Calculated properties

HSE06 on r²SCAN geometries predicts that a Zn atom (neighbours O at 1.88, 1.89 and 1.91 Å; nearest metal Ga at 3.02 Å; 2.06 Å from the defect) at an O vacancy (charge +1; the missing O was bonded to 2 Ga and 1 Zn; nearest metals Ga at 1.8 Å, Zn at 2.1 Å, Ga at 2.5 Å, In at 3.4 Å and In at 3.7 Å) in low-density amorphous InGaZnO<sub>4</sub> (5.24 g/cm³) (remark: not checked against measurements; a learned potential made the glass; the isotropic part lacks core polarization; this form is never the stable one in HSE06) has a contact hyperfine coupling to the Zn-67 nucleus of 8.2 MHz, a principal value of A(⁶⁷Zn) with the smallest magnitude of 3.8 MHz, a principal ⁶⁷Zn HFCC (middle in magnitude) of 5.1 MHz and a largest-magnitude principal value of the ⁶⁷Zn hyperfine tensor of 15.5 MHz.